First-principles data

SCAN+rVV10 run on MgV2Cl6 (space group C2/m), ultrathin sheet, 2L (remark: not the ground state) finished: VBM depth below vacuum = 5.41 eV
r2SCAN+rVV10 run on hexagonal CsVCl3 (space group P63/mmc), (11-20) surface, 10.8 Å film (remark: not the ground state) finished: VBM depth below vacuum = 3.58 eV
HSE06 run on alpha-RuP4(010) surface (space group P21/c), film 9.3 angstroms in thickness finished: VBM depth below vacuum = 5.62 eV
HSE06 run on double perovskite MgLa2ZrO6(010) surface, film 11.5 angstroms in thickness finished: VBM depth below vacuum = 6.43 eV
LDA run on GaAl2Te3 (space group C2/m), ultrathin sheet, 1 ML finished: VBM depth below vacuum = 4.97 eV
r2SCAN run on GeO2, (001)-oriented film, approx. thickness 10 Å, S instead of the outermost O finished: VBM depth below vacuum = 5.42 eV
LDA run on HfSnS4 (space group P21/m), ultrathin sheet, 2L finished: VBM depth below vacuum = 6.73 eV
HSE06 run on Rb2VF2Cl4(110) surface (space group C2/m), film 22.4 angstroms in thickness finished: VBM depth below vacuum = 7.61 eV